Calculated properties

## hydroxylated bixbyite Y2O3(111) surface with 3.1 bridging OH groups per nm², O atom (in C2H5O; bonded to C, and to Y of the surface; accepting 2 H bonds from O) of reacted EtOH (split into C2H5O (on Y) and H (on O)), coverage 0.52 per nm²
HSE06 ΔSCF on r2SCAN+rVV10 geometries results
remark: its lab check passed, but had no case like this; other products may be lower
EB(O 1s) (adsorbate-free surface E_vac = 0, calibrated to one experimental line): 534.03 eV
binding energy offset of the oxygen 1s photoemission peak from the substrate's own peak: 1.22 eV